{"formula": "cubic Y2O3", "sg": "Ia-3", "case": "interstitial H next to interstitial O, charge -1, atom: O with 1 H at 1.01 Å, 4 Y at 2.30 to 2.43 Å and 6 O at 2.44 to 2.68 Å, part of the defect", "xc": "HSE06 ΔSCF on r²SCAN geometries", "remark": "such values missed their lab check", "O 1s core-level binding energy shift from the defect-free crystal [eV]": 0.58}
{"formula": "subsurface interstitial C under the Al-terminated θ-CuAl2(001) surface", "case": "1.4 C atoms/nm², most stable site 2.15 to 4.3 Å deep", "xc": "rev-vdW-DF2", "remark": "this method missed its lab check on pure metals", "E_abs (C reference: CH4(g) − 2 H2(g), exothermic if < 0) [eV]": 2.47, "energy referenced to carbon adsorbed on the surface [eV]": 0.38}
{"formula": "GaSb", "sg": "F-43m", "case": "slip by 1/2[1-10] on (111), in the glide set", "xc": "HSE06 on r²SCAN geometries", "remark": "not checked against measurements; the cell has little or no gap", "unstable stacking-fault energy, relaxed only along the normal [mJ/m²]": 2820}
{"formula": "(0001) plane of low quartz (α-SiO2) with a silanol number of 9.7 OH/nm² (all geminal)", "case": "ordered monolayer of the silanetriol C12H12O3Si (O-H* + R-Si(OH)3 → O-Si(OH)2R* + H2O, R = biphenyl-4-yl)", "xc": "BEEF-vdW on rev-vdW-DF2 geometries", "remark": "this kind of calculation missed its lab check; the silanes aren't cross-linked; at one density or more, includes a rearrangement of the surface", "surface coverage giving the lowest energy per molecule, out of 3.25 and 4.87 [molecules/nm²]": 3.25}